First-principles data

Within DFT (PBEsol), CoPdSb2 (space group P-3m1) is found to have a volume of 18.1 Å3/atom. Within PET-OMat-S (machine-learned potential), Co₃Cu₃Sn₂ (space group Pmmm) is found to have a volume of 13.5 Å3/atom. Zr₄Fe₃RuCo₁₆ (space group P4̄3m) was studied in r2SCAN meta-GGA, where its volume equals 12.8 Å3/atom. Within r2SCAN meta-GGA, Hf₃Si₂ (space group P4/mbm) is found to have a volume of 17.9 Å3/atom.